Crystal; System; Method; Remark; Average O-Sn back-bond ICOHP before surface modification (bonds that stay intact, surface O that receives 1 added H) [eV]; Post-modification mean ICOHP of surviving back bonds to Sn at surface O bonded to 1 added H [eV]
pristine rutile SnO₂(110) after adsorption of 0.8 HF/nm²; 1.29 nm² cell; r2SCAN+rVV10; "from a provisional projection; sensitive to the slab's thickness"; -6.07; -4.13